First-principles data

formula, space group, case, functional, remark, result
CdHgZn2Te4, R3m, -, r2SCAN, -, E_form -0.45 eV/atom
tetragonal NiZn2Si, I-4m2, with the lattice vectors of NiCu2Si, PBEsol, -, lowest q = 0 optical phonon frequency ν_opt (minus sign if imaginary) 185.0 cm^-1
monoclinic In2Mg, C2/m, -, SG4, -, E_form -0.07 eV/atom
cubic IrSb2, Fm-3m, -, r2SCAN+rVV10, -, E_form -0.15 eV/atom
MnCo2Al, Fm-3m, +2.4% biaxial strain in the (111) plane, r2SCAN+rVV10, -, volume 11.7 Å³ per atom
AgIn3, P4/mmm, -, HSE06, -, E_form -0.01 eV/atom
tetragonal Nb2Pt, I4/mcm, -, PBEsol+DMFT, -, largest screened d-shell local moment in the paramagnetic phase 0.117 μB; highest instantaneous on-site magnetic moment of the d electrons 1.750 μB; QP mass enhancement 1.116
MgCuNiAl, F-43m, -, HSE06, -, E_form -0.32 eV/atom
orthorhombic BaSrCa2Sn2, Pmn21, -, PBEsol, -, volume 35.2 Å³ per atom
hexagonal VIrCo, P63/mmc, "biaxial ε∥ = +1.5%, (0001) plane", HSE06, -, volume 12.3 Å³ per atom
cubic Ag3TaSe4, P-43m, -, PET-OMat-S (machine-learned potential), -, bulk modulus K 20 GPa
TaNbBi2, Pmm2, +2% biaxial strain in the (010) plane, N12, doubtful, strain-induced change in total energy 6.594 meV atom⁻¹
AgIn2PSe2, I-4m2, +0.5% biaxial strain in the (001) plane, r2SCAN, -, volume 27.4 Å³ per atom
MgScRhSn, F-43m, -, PBEsol, -, volume 18.1 Å³ per atom
rhombohedral V4W, R-3m, -, r2SCAN+SOC, -, volume 13.8 Å³ per atom
tetragonal Nb7Au, P4/mmm, -, PBEsol+DMFT, -, largest screened d-shell local moment in the paramagnetic phase 0.096 μB; highest instantaneous on-site magnetic moment of the d electrons 1.750 μB; QP mass enhancement 1.110
SrAuAg, P-1, -, r2SCAN, -, DOS within ~0.4 eV of EF 0.339 states/eV per atom
orthorhombic TiFeMo, Imma, -, LDA, -, DOS within ~0.2 eV of EF 1.075 states/eV per atom
orthorhombic Al2Ga2P2BiSb, Pmm2, -, PET-OMAD-S (machine-learned potential), without LO-TO splitting, ω_max(Γ) 389 cm^-1
cubic TiAg2Al, Fm-3m, -, r2SCAN, -, lowest q = 0 optical phonon frequency ν_opt (minus sign if imaginary) 114.2 cm^-1
WFe2ScN, P4/mmm, -, PBEsol, -, "speed of sound (longitudinal, polycrystalline) 5.750 km s⁻¹; isotropic aggregate VS 3.070 km s⁻¹; θD^el 443.5 K"
orthorhombic HgPbTeSe, Pmm2, -, PET-OMat-S (machine-learned potential), -, volume 38.9 Å³ per atom
tetragonal ordered ZnSe0.5Te0.5, P4/mmm, -, PET-OMat-S (machine-learned potential), -, G_Hill 30.00 GPa; Hill-averaged Young's modulus 77.98 GPa; C11 100.2 GPa; C12 50.64 GPa; C13 41.60 GPa; C33 116.7 GPa
tetragonal MgAuZn2Se4, I-42m, -, PET-OMAD-S (machine-learned potential), -, lowest q = 0 optical phonon frequency ν_opt (minus sign if imaginary) 36.50 cm^-1
Mn2CdZnO4, I-42m, on the lattice of Mg2CdZnO4, HSE06, -, magnetic moment per atom 1.25 μB/atom
monoclinic PtSiS3, C2/m, -, MACE-MPA-0 (machine-learned potential), doubtful: it includes the strain energy of another functional's geometry, E_form -0.54 eV/atom
orthorhombic calcium trisulfide, Aea2, -, HSE06, -, calculated Eg 2.05 eV
rhombohedral HgCd3ZnTe5, R3m, -, SOGGA, -, volume 32.6 Å³ per atom
rhombohedral Ca3GeN3, R-3, -, PBEsol, -, θD^el 515.4 K
trigonal Li3GdAs2, P-3m1, -, HSE06, -, E_form -1.13 eV/atom
rhombohedral RbAu3Si, R3m, -, LDA (VWN), -, calculated Eg 0.00 eV
monoclinic TaRe3, P2/m, -, SCAN, -, DOS within ~0.2 eV of EF 0.784 states/eV per atom; mean carrier speed at the Fermi energy 5.779 10⁵ m/s